Computed values

UWB4 (Cmmm, no. 65) was studied in r²SCAN (remark: doubtful), where its magnetic moment per atom equals 0.31 μ_B/atom.

Within GGA-PBEsol, the (10-11) surface of InCrO3 (R-3) (8.6 Å film) is found to have an electron affinity (EA) of 4.64 eV.

a Hf3Ti2C5(010) slab (Immm, no. 71) (thickness t = 4.5 Å) was studied in MACE-MPA-0 (machine-learned potential), where its γ_surf equals 1.98 J m-2.

Within r²SCAN, a HfTa6Mo2(001) slab (C2/m, no. 12) (thickness t = 9.4 Å) is found to have an average nearest-neighbor distance ⟨dNN⟩ of 2.705 Å, a vertical distance between the film's topmost and bottommost nuclei of 7.857 Å and a minimum interatomic distance of 2.569 Å.

Within r²SCAN, VCo2NiSi5 (P3m1, no. 156) is found to have a cell volume per atom of 12.8 Å³/atom.

Within GGA-PBEsol, a Ba2Sr2P2O(100) slab (I4/mmm, no. 139) (thickness t = 9.6 Å) is found to have a γ_surf of 0.66 J m-2.

Within HSE, Ge substituting for B in RbBC4N4 (I41/a) (1 in 4) is found to have a total magnetization of the cell of 1 Bohr magnetons.

Within GGA-PBEsol, a Zr3RuRh2(10-10) slab (P-3m1, no. 164) (thickness t = 4.0 Å) is found to have a density of states N(E) averaged over approximately EF ± 0.2 eV of 0.877 states/eV per atom.

a Ca2PdAu(010) slab (P21/m, no. 11) (thickness t = 8.9 Å) was studied in HSE, where its theoretical bandgap equals 0.00 eV.

YLuO3 (R3c, no. 161) was studied in HSE, where its formation energy equals -3.67 eV/atom.

Within r²SCAN+SOC, a La2AsTe(110) slab (P4/mmm, no. 123) (thickness t = 6.3 Å) is found to have a work function φ of 2.95 eV.

Within r²SCAN, Sr-site Na (NaSr) in Sr2Pt3Sn (R-3m, no. 166) (on 1 of 8 sublattice sites) is found to have a density of states N(E) averaged over approximately EF ± 0.4 eV of 0.401 states/eV per atom.

FeRh6Pt (P4/mmm, no. 123) was studied in PBEsol+DMFT, where its largest screened d-shell local moment in the paramagnetic phase equals 2.302 Bohr magnetons and its largest equal-time local magnetic moment of any d shell equals 2.694 Bohr magnetons.

BaLaVO4 (Cmcm) was studied in GGA-PBEsol, where its magnetic moment per atom equals 0.26 μ_B/atom.

A neutral C-on-N antisite in Nb6C3N (R3) (40-atom cell, from the pure elements) was studied in r²SCAN, where its defect formation energy equals 1.30 eV.

Within r²SCAN, a neutral O interstitial defect (O_{i}) in MnPtNi2 (P4/mmm, no. 123) (calculated in a cell of 32 atoms) is found to have a density of states N(E) averaged over approximately EF ± 0.4 eV of 0.617 states/eV per atom and an electron spin polarization in an energy window around EF of -25.02 %.

a Pt6Ni5Zn(001) slab (Immm, no. 71) (thickness t = 17.2 Å) was studied in GGA-PBEsol, where its work function φ equals 5.40 eV.

Within vdW-DF3-opt2, a Sc3ZnAl2(110) slab (P4/mmm, no. 123) (thickness t = 7.0 Å) (remark: doubtful: the cells may differ in a second way, such as a distortion that only some of them made, so their differences needn't come from the stated change) is found to have a work function φ of 4.11 eV.

Within r²SCAN+rVV10, a Mo3Co3Al2(10-10) slab (R32, no. 155) (thickness t = 4.0 Å) (remark: doubtful: it includes the strain energy of another functional's geometry) is found to have a γ_surf of 2.58 J m-2.

Within r²SCAN, the neutral O vacancy (VO) in BaFeTeO6 (P312, no. 149) (calculated in a cell of 27 atoms) is found to have an average outward displacement of the defect's nearest neighbors of 0.209 Å and a maximum atomic displacement in the host lattice of 0.536 Å.

Within r²SCAN, a neutral O interstitial in Mn5PtNi6 (Pmmm) (24-atom cell, from the pure elements) (remark: doubtful: it relaxed to a cell whose proportions differ from the given one's by over 8%) is found to have a defect formation energy of -0.68 eV.

Within GGA-PBEsol, Sn substituting for Au in Ni4AuIn (F-43m) (1 in 4) (remark: not the ground state; doubtful) is found to have a density of states N(E) averaged over approximately EF ± 0.4 eV of 1.076 states/eV per atom.

The (110) surface of Sc3Ru2Pt (P4/mmm) (9.1 Å film) was studied in r²SCAN, where its average nearest-neighbor distance ⟨dNN⟩ equals 2.706 Å, its vertical distance between the film's topmost and bottommost nuclei equals 6.881 Å and its minimum interatomic distance equals 2.657 Å.

Within SevenNet-l3i5 (machine-learned potential), Ti-site Ca (CaTi) in alpha-TiCr2 (on 1 of 8 sublattice sites) is found to have a substitutional energy of 2.63 eV.